Calculated properties

DFT (r2SCAN) run on InGa5N6 (P31m) finished: ε_s = 10.5
RPA@r²SCAN run on ScZn2 (P6/mmm) finished: ΔE_f = -0.35 eV per atom
DFT (r2SCAN) run on CaPd2Au4 (I4/mmm) finished: phonon-induced electrical resistivity parallel to the basal plane at 300 K = 10.26 uOhm cm, phonon-induced electrical resistivity in the c direction at 300 K = 19.16 uOhm cm, e-ph coupling constant = 0.203, electron mean free path at 300 K = 17.66 nm
DFT (r2SCAN) run on AuAlS2 (C2/c), -1.5% biaxial strain in the (001) plane finished: longest Al bond length in the first coordination shell = 2.460 Å, strain perpendicular to the (001) plane = 1.647 %
PET-OMAD-S (machine-learned potential) run on Nb4Ge3Sn (Pm) (remark: without LO-TO splitting) finished: ω_max(Γ) = 272 1/cm
PET-OMAD-S (machine-learned potential) run on InAl2P2Bi (P3m1) finished: lowest q = 0 optical phonon frequency ν_opt (minus sign if imaginary) = 18.07 1/cm
DFT (r2SCAN) run on Hf3Zn (P4/mmm) finished: lowest q = 0 optical phonon frequency ν_opt (minus sign if imaginary) = 86.08 1/cm, phonon-induced electrical resistivity parallel to the basal plane at 300 K = 34.09 uOhm cm, phonon-induced electrical resistivity in the c direction at 300 K = 86.90 uOhm cm, e-ph coupling constant = 0.583, electron mean free path at 300 K = 3.095 nm
DFT (LDA) run on GaAl3PSb3 (Pm) finished: ΔE_f = -0.22 eV per atom
DFT (r2SCAN) run on Hf2NbAg (P4/mmm) finished: density of states within about 0.2 eV of the Fermi energy = 0.943 states/eV per atom, mean magnitude of the group velocity on the Fermi surface = 3.935 10⁵ m/s, orientationally averaged unscreened plasma frequency = 4.979 eV, unscreened plasma energy in the basal plane = 5.317 eV, intraband plasma frequency ω_p (E ∥ c) = 4.222 eV, ρ × λ (directional average) = 9.358 10⁻¹⁶ Ω m²
DFT (PBEsol) run on L10 NiFe (P4/mmm), -1.5% uniaxial strain along [100] (remark: without LO-TO splitting) finished: ω_max(Γ) = 302 1/cm
MACE-MPA-0 (machine-learned potential) run on BaSrLuAsO6 (F-43m) finished: volume = 13.4 Å^3/atom
DFT (PBEsol) run on AgAu5Cd2 (I4/mmm) finished: calculated E_gap = 0.00 eV